Calculated properties

1. α-cristobalite SiO2(101) slab bearing 4.9 single silanols (≡Si-OH) per square nanometer of surface, band of the C-H stretch of CH bonded to two C and O (one mode per cell) at the reacting site after the step O-HfCl3* + iPrOH → O-HfCl2(OiPr)* + HCl (earlier: HfCl4 binds at O-H and loses Cl as HCl), cell area 1.6 nm²: r2SCAN+rVV10 (remark: not checked against measurements; the product may have lower forms) surface-normal component of the infrared intensity per cell 15 km/mol